First-principles data

| formula | symmetry | system | theory | result |
|---|---|---|---|---|
| 2H-WS2 | P63/mmc | interstitial Ru | r²SCAN+rVV10 | dNN(Ru–S) at q = +2 2.38 Å |
| zinc-blende CdS | F-43m | interstitial Ru | HSE06 | dNN(Ru–S) at q = +3 2.39 Å; dNN(Ru–S) at q = +2 2.40 Å; dNN(Ru–S) at q = +1 2.50 Å; dNN(Ru–S) at q = 0 2.26 Å |
| 3R-MoS2 | - | Ru in an interstitial position (Ru(i)) | HSE06 | dNN(Ru–S) at q = +2 2.36 Å; dNN(Ru–S) at q = +1 2.32 Å; dNN(Ru–S) at q = 0 2.29 Å; dNN(Ru–S) at q = -1 2.17 Å; dNN(Ru–S) at q = -2 2.18 Å |